Computed values

| crystal | space group | functional | result |
|---|---|---|---|
| Pd2Cu2Zn7 | Imm2, orthorhombic | DFT (r2SCAN) | N(EF) 0.28 per eV per atom |
| Cs2HI | R-3m, rhombohedral | r2SCAN+rVV10 | CBM effective mass 0.55 m_0 |
| Ag2SnAsS4 | P1, triclinic | DFT (r2SCAN) | plasma energy 2.12 eV; rms band velocity at the Fermi level 2.53 ×10⁵ m/s; product of resistivity and mean free path 28.9 ×10⁻¹⁶ Ω m²; ωp,min 1.55 eV; maximum plasma energy ħω_p 2.47 eV; product of resistivity and electron mean free path along the most favourable axis 21.1 ×10⁻¹⁶ Ω m² |
| BaLa3Al2 | Pmc21, orthorhombic | DFT (r2SCAN) | unscreened Drude ħω_p 1.89 eV; lowest principal unscreened plasma frequency 1.57 eV; lowest bulk plasmon energy 10.53 eV; plasmonic quality factor −ε1/ε2 at 633 nm 0.16; solar absorptance at zero transmittance 39 %; luminous transmittance of a 10 nm thick film 21 % |
| KCuPuSe2S | P21/m, monoclinic | r2SCAN+rVV10 | maximum sphere-projected spin moment 4.27 μ_B |
| ScZrInAl | P4mm, tetragonal | DFT (r2SCAN) | total magnetic moment per atom 0.13 Bohr magnetons per atom |
| Y6BS5 | C2/m, monoclinic | DFT (r2SCAN) | resistivity × MFP, worst axis 19.1 ×10⁻¹⁶ Ω m² |
| double perovskite strontium aluminum niobate | - | DFT (r2SCAN) | calculated VBM–CBM gap 3.50 eV |